DFT results

compound & symmetry & case & functional & remark & result & measured \\
\hline
4H-carborundum & - & S-on-C substitution (SC), on the hexagonal site of C, net spin 1 μB at charge +1 and 0 μB at charge 0 & DD-r²SCAN & - & transition level above valence band (+1/0) 2.96 eV; transition level below conduction band (+1/0) 0.55 eV & SiC (4H, P63mc): defect level below the conduction band 275 meV (for S, donor, hexagonal site (assignment uncertain), Hall effect), defect level below the conduction band 275 meV (for S, donor, shallower level, assigned to hexagonal site, Hall effect) \\
a-In-Ga-O (cation ratio In:Ga = 1:2) & - & Ga atom (bonded to 6 O; 3.54 Å from the defect) at interstitial H (charge +1; as a hydroxyl; nearest metals Ga at 2.5 Å, Ga at 2.5 Å, Ga at 2.7 Å, Ga at 3.3 Å and Ga at 3.5 Å) & r2SCAN & not checked against measurements; a learned potential made the glass; without the cell's charged background, about 0.2 eV higher per unit of positive charge; with the core hole its sign may differ & initial-state Ga 1s binding-energy shift (relative to its element's mean in the defect-free film) -0.27 eV; initial-state Ga 1s binding-energy shift (relative to the same atom without the defect) 0.14 eV & - \\
gallium mononitride & - & As-on-Ga substitution (AsGa), with the pure elements as reservoirs & rev-vdW-DF2 with HSE06 band edges & not checked against measurements & formation energy with Fermi level in mid gap 2.40 eV; most stable charge with Fermi level in mid gap 2 e & - \\
a-InGaZnO$_{4}$ at a low density of 4.75 g/cm³ & - & O atom (neighbours Ga at 1.82 Å (which has 4 O), In at 2.10 Å (5 O), In at 2.13 Å (6 O)), defect-free, quenched sample 2, 1 eV broadening, energy scale calibrated to ZnO's measured peak & LAK with a full core hole on r²SCAN geometries & such values missed their lab check; a learned potential made the glass & onset of the O K-edge absorption (where the cross-section reaches 0.25 Mb) 531.86 eV; centroid of the O K-edge absorption (over 528 to 548 eV) 538.63 eV; peak energy of the O K-edge absorption (1st of 3 peaks) 534.9 eV; peak energy of the O K-edge absorption (2nd of 3 peaks) 537.9 eV; peak energy of the O K-edge absorption (3rd of 3 peaks) 541.9 eV & - \\
low quartz (silicon(IV) oxide) & - & C-on-O substitution neighboring F in an interstitial position (C$_{O}$–F$_{i}$), charge +1, C1 symmetry, local vibrational mode: the highest of 2, mainly a stretch of F-C & r2SCAN & - & share of the mode's kinetic energy (on the defect's C) 0.61; share of the mode's kinetic energy (on the defect's F) 0.37; angle of the motion from the c axis (for the defect's C) 78 degrees & - \\
an isolated pair of neutral C and Pt atoms & - & lowest electronic state found, relative to the separate atoms & scalar-relativistic LDA & not checked against measurements & interaction energy (0.5 Å apart) 719.1 eV; interaction energy (0.6 Å apart) 400.2 eV; interaction energy (0.7 Å apart) 223.4 eV & - \\
orthorhombic zirconium monosilicide & Cmcm, orthorhombic & Zr-site vacancy (VZr) & PBEsol + transition-state theory with r²SCAN vibrations & the same calculation in r2SCAN missed its lab check on diffusion in compounds; a lower path may exist & log10 of the defect's own diffusion coefficient in cm²/s at 300 °C (along a) -30.7 & - \\
MoSi$_{2}$(10-11) surface reaction SiHI$_{2}$* → SiI$_{2}$* + H* (hexagonal crystal structure, Si-terminated slab) & - & - & harmonic transition-state theory on optB88-vdW//rev-vdW-DF2 & the same calculation in rev-vdW-DF2 missed its lab check on barriers; the surface itself rearranges; the saddle has no imaginary mode on a rigid slab; the barrier may be too low, as DFT didn't follow the whole path & log10 of the backward rate constant in s⁻¹ (300 °C, per site at unit coverages) 6.5 & - \\
hydroxylated bixbyite-type Y$_{2}$O$_{3}$(111) (3.1 bridging OH nm⁻²) & - & band of the O-H stretch of OH bonded to three Y (6 modes per cell), 1.9 nm² cell & PBEsol & - & mean length of the stretching bonds 0.971 Å & - \\
reaction Ti(cyclo[CCHCHCHCHCH])* → Ti* + cyclo[CCHCHCHCHCH]* on Si-terminated C49-TiSi2(021) (axes a < c < b) & - & - & harmonic transition-state theory on r²SCAN+rVV10//rev-vdW-DF2 & the same calculation in rev-vdW-DF2 missed its lab check on barriers & log10 of the forward rate constant in s⁻¹ (200 °C) -9.3; log10 of the forward rate constant in s⁻¹ (300 °C) -5.4; log10 of the forward rate constant in s⁻¹ (400 °C) -2.6; log10 of the backward rate constant in s⁻¹ (300 °C, per site at unit coverages) 1.9 & - \\
electron ionization of gaseous RhI(CO)$_{2}$ with neutral loss of RhI(CO) to leave CO⁺ and 2 free electrons & - & - & ωB97M-V//ωB97X-D3(BJ) & not checked against measurements; a ground state's spin is unsure & thermochemical threshold energy at 0 K 15.88 eV & - \\
gaseous SiEt(OMe)⁻ & - & doublet, anion of: ethyl(methoxo)silicon & ωB97X-D3(BJ) & - & Hirshfeld charge on the Si atom -0.32 e; Hirshfeld charge on the ethyl ligand -0.33 e; Hirshfeld charge on the methoxo ligand -0.35 e; Hirshfeld spin population on the Si atom 0.77; Hirshfeld spin population on the ethyl ligand 0.12; Hirshfeld spin population on the methoxo ligand 0.10 & - \\